Computed values

LiBrF6 (space group R-3m) | PET-MAD-S 1.6 (machine-learned potential) | formation energy from the elements -1.5 eV per atom
monoclinic Ir₂PtCoGe₂Si₆ (space group Pm) | r2SCAN+SOC | atomic volume 15 Å³/atom
tetragonal Ni₃Ru₄ (space group I4/mmm) | r²SCAN | density ρ 11.14 g/cc | average nearest-neighbor distance ⟨dNN⟩ 2.554 angstrom | unit cell dimension a 2.633 angstrom | lattice parameter c 24.96 angstrom | avg. NN distance at the Ni site (12 neighbors) 2.576 angstrom
Ti6PdSn (space group P3) | HSE | formation energy from the elements -0.4 eV per atom
Sc3ZrIn2C2 (space group P-3m1) | GGA-PBEsol | atomic volume 18 Å³/atom
rhombohedral Mo₃NbTa₂ (space group R-3m), in the Hf₂NbMo₃ lattice | GGA-PBEsol | C33 276.7 GPa | C44 58.10 GPa | Poisson's ratio νH in the Hill approximation 0.350 | speed of sound (longitudinal, polycrystalline) 4.865 km s⁻¹ | transverse acoustic velocity vT in polycrystalline form 2.334 km s⁻¹ | θD from elastic constants 298.4 K
monoclinic HfZnLaAs₃ (space group P2₁/m), under uniaxial strain of -1.2% in the [001] direction | r²SCAN | electronic DOS in a window of about ±0.4 eV centered on the Fermi energy 0.114 states/eV per atom | E_strained − E_unstrained 1.076 meV/atom | uniaxial normal stress (compression negative) -1.250 GPa
MnScSb2 (space group P-3m1) | PET-OMat-S (machine-learned potential) | K0 60 GPa
tetragonal Pd₂Pt₂Ba₂As₃ (space group I-4m2), in the Ba₂Pt₂Pd₂P₃ lattice | r²SCAN (remark: doubtful) | electronic DOS in a window of about ±0.2 eV centered on the Fermi energy 0.349 states/eV per atom
orthorhombic Li₂RbBrCl₂ (space group Immm), under uniaxial strain of +1.6% in the [010] direction | TASK | electron effective mass m* 0.46 m0
rhombohedral ZrTeFI (space group R3m), R3m atomic arrangement with 40% mixed pairs | HSE06+D3 | unit cell dimension a 3.928 angstrom | lattice parameter c 22.74 angstrom | density ρ 5.980 g/cc | average nearest-neighbor distance ⟨dNN⟩ 2.633 angstrom
h-BN (space group P6₃/mmc), biaxial ε∥ = -3%, (0001) plane | rev-vdW-DF2 | electron effective mass m* 0.52 m0
tetragonal AlPt₆Cr (space group P4/mmm) | GGA-PBEsol | formation energy from the elements -0.5 eV per atom
Se (space group R-3m), at 8 GPa | r2SCAN+D3(BJ) | change in cell volume -17.52 %
tetragonal ZrHf₃O₈ (space group I-42m), biaxial ε∥ = -2%, (001) plane | r²SCAN | strain perpendicular to the (001) plane 1.016 %
monoclinic Sn₄CuPd₂Ni (space group C2/m) | HISS | electronic DOS in a window of about ±0.2 eV centered on the Fermi energy 0.276 states/eV per atom